We ran PBEsol on As on O's site in ZnInGaO4 [R3m] (ordered model, (1 Ga + 3 Zn)-coordinated O site, neutral, 1 unpaired electron) and found that its separation between the arsenic atom and each of its 2 nearest zinc atoms is 2.30 Å, its As–Zn bond-stretching force constant (2 nearest Zn neighbours) is 7.6 eV/Å², its minimum arsenic–gallium separation r_min is 2.33 Å, its radial force constant of the shortest As–Ga pair is 9.8 eV/Å², its As–Zn distance (3rd nearest Zn atom) is 2.36 Å and its As–Zn stretching force constant for the 3rd nearest Zn atom is 5.5 eV/Å².